DFT results

| Crystal | Space group | Case | Method | Remark | Result |
|---|---|---|---|---|---|
| Ca2In | Cmcm | at 4.5 GPa | r2SCAN | doubtful: the cell's symmetry or starting geometry may have kept it from a lower structure | longest In bond length in the first coordination shell 3.624 Å; volumetric change -12.97 % |
| In4ZrTe4 | P-1 | - | PBEsol | - | longest In bond length in the first coordination shell 3.843 Å |
| Ba2SrIn2As4 | C2/m | +2.4% biaxial strain in the (001) plane | HSE06 | - | longest In bond length in the first coordination shell 2.866 Å; ε_⊥ (normal to the (001) plane) -1.422 % |
| InAl2P3 | C2/m | at 1.5 GPa | r2SCAN | - | longest In bond length in the first coordination shell 2.650 Å; volumetric change -1.922 % |
| GdY2Ag3In3 | Amm2 | +1% biaxial strain in the (001) plane | PBEsol | - | longest In bond length in the first coordination shell 3.472 Å; ε_⊥ (normal to the (001) plane) -0.811 % |
| wolframite InNbO4 | - | +0.8% uniaxial strain along [100] | r2SCAN | - | longest In bond length in the first coordination shell 2.251 Å; average lateral strain -0.317 % |
| Ca2LaInS4 | P2/m | +2.4% biaxial strain in the (001) plane | r2SCAN | - | longest In bond length in the first coordination shell 3.124 Å; ε_⊥ (normal to the (001) plane) -2.659 % |
| In3GaAs2Sb2 | Amm2 | -1% biaxial strain in the (010) plane | r2SCAN | - | longest In bond length in the first coordination shell 2.784 Å; ε_⊥ (normal to the (010) plane) 0.668 % |
| Pt10CdIn | Cmmm | -0.8% biaxial strain in the (001) plane | r2SCAN | - | longest In bond length in the first coordination shell 2.846 Å; ε_⊥ (normal to the (001) plane) 1.135 % |
| Sr6LiMgIn4 | C2/m | -0.5% uniaxial strain along [100] | r2SCAN | - | longest In bond length in the first coordination shell 3.573 Å |
| PdCoNiAuIn6 | Pm | -3% biaxial strain in the (001) plane | r2SCAN | - | longest In bond length in the first coordination shell 3.567 Å; ε_⊥ (normal to the (001) plane) 3.511 % |
| CoAgInBi | Pmn21 | -2.25% uniaxial strain along [100] | r2SCAN | - | longest In bond length in the first coordination shell 2.829 Å; average lateral strain 0.993 % |